At the r2SCAN+D3(BJ) level, a neutral Se vacancy (next to 4 Zn) in MgZn4Se5 (I-4) (30-atom cell, from the pure elements) shows a ΔEf of 4.09 eV.
At the HSE level, P substituting for Si in Sc2SiTe (R-3m) (1 in 7) shows a N(E) within ~0.4 eV of EF of 0.150 states/eV per atom.
At the EAM (force field) level, PtNi4Cu4 (I4/mmm, tetragonal) shows an incompressibility of 169 GPa.
At the GGA-PBEsol level, the (100) surface of Na2CdSiSe4 (I-4) (10.0 Å film) shows a mean nearest-neighbour (NN) spacing of 2.465 Å, a separation of the film's two opposite outermost atomic planes of 9.717 Å and a shortest interatomic distance d_min of 2.221 Å.